Simulation summary

Compound & Symmetry & Case & measured & Theory & Remark & Formation energy [eV per atom] \\
\hline
hexagonal Au$_{3}$Ag$_{3}$Sn$_{2}$ & P$\bar{6}$m2 & - & - & PBEsol & - & -0.08 \\
cubic quadruple perovskite SrMn$_{7}$O$_{12}$ & - & - & - & PBE+U & - & -2.14 \\
trigonal TaNbSSe$_{3}$ & P3m1 & - & - & PBE+D3(BJ) & - & -0.92 \\
orthorhombic Ag$_{5}$CuSn$_{2}$ & Pmm2 & - & - & optB88-vdW & doubtful: it includes the strain energy of another functional's geometry & 0.02 \\
tetragonal La$_{2}$TiRuO$_{6}$ & P4/mmm & - & - & PBE & doubtful: it includes the strain energy of another functional's geometry & -2.56 \\
orthorhombic CoFePt$_{2}$Ni$_{4}$ & Pmmm & - & - & LDA & - & -0.07 \\
monoclinic In$_{4}$P$_{2}$BiSb & Cm & - & - & PBE & - & -0.07 \\
hexagonal LaY & P$\bar{6}$m2 & - & - & LDA & - & 0.05 \\
Ge7Sn & P3m1 & - & - & PET-MAD-S 1.6 (machine-learned potential) & - & 0.04 \\
trigonal ordered GaSe$_{0.75}$S$_{0.25}$ & P3m1 & - & - & PBE+D3(BJ) & - & -0.59 \\
trigonal Cs$_{2}$HfVBr$_{6}$ & P$\bar{3}$m1 & - & - & r²SCAN & doubtful: it includes the strain energy of another functional's geometry & -1.63 \\
GeBiSbS4 & I-4m2 & - & - & WC & doubtful: it includes the strain energy of another functional's geometry & -0.23 \\
tetragonal Sr$_{2}$RuNbO$_{6}$ & P4/mmm & - & - & vdW-DF-C09 & doubtful: it includes the strain energy of another functional's geometry & -2.75 \\
monoclinic GeSi$_{2}$N$_{4}$ & Pm & - & - & PET-MAD-S 1.6 (machine-learned potential) & - & -0.92 \\
Nb2Se5 & Pmm2 & - & - & PBEsol & - & -0.38 \\
rhombohedral ScB$_{2}$N$_{3}$ & R32 & - & - & r2SCAN+rVV10 & - & -1.00 \\
cubic Sr$_{2}$OsGeO$_{6}$ & Fm$\bar{3}$m & - & - & MACE-MPA-0 (machine-learned potential) & - & -2.05 \\
cubic lead hafnate & - & - & - & LDA & doubtful: it includes the strain energy of another functional's geometry & -2.87 \\
CdInAlS$_{4}$ & - & two-dimensional structure & - & PBE & - & -0.69 \\
trigonal WReSe$_{3}$Te & P3m1 & - & - & rev-vdW-DF2 & - & -0.17 \\
orthorhombic Sn$_{2}$GeSiO$_{8}$ & Cmm2 & - & - & PBE+D3(BJ) & - & -1.77 \\
Br₄CuKRb & I4̄m2 & - & - & PBEsol & - & -1.12 \\
hexagonal InAu$_{2}$Sb & P$\bar{6}$m2 & - & - & SevenNet-0 (machine-learned potential) & - & -0.14 \\
rhombohedral GaTe (gallium telluride) & R3m & - & GaTe (C2/m): formation enthalpy = -78 kJ/mol (298 K, calorimetry) & PET-OMat-S (machine-learned potential) & doubtful: it includes the strain energy of another functional's geometry & -0.36 \\
cubic Fe$_{3}$GaC & Pm$\bar{3}$m & - & - & PBEsol & - & -0.12 \\
rhombohedral NaBiNH & R3m & - & - & vdW-DF & - & 0.10 \\
orthorhombic Al$_{3}$PAs$_{2}$ & Imm2 & - & - & PBE+D3 & - & -0.55 \\
Cu3PSb & Pmm2 & - & - & PET-OMat-S (machine-learned potential) & - & 0.08 \\
tetragonal BaAu$_{2}$O$_{4}$ & I4$_{1}$/a & - & - & PW91 & - & -1.17 \\
monoclinic NaCoZr$_{2}$F$_{11}$ & C2/m & - & - & PBEsol & doubtful: it includes the strain energy of another functional's geometry & -3.22 \\
orthorhombic ordered Zr$_{0.5}$Ti$_{0.5}$Te$_{2}$ & Cmc2$_{1}$ & - & - & vdW-DF-C09 & doubtful: it includes the strain energy of another functional's geometry & -0.64 \\
Ge5As3 & Pm-3m & - & - & r²SCAN & doubtful: it includes the strain energy of another functional's geometry & 0.22 \\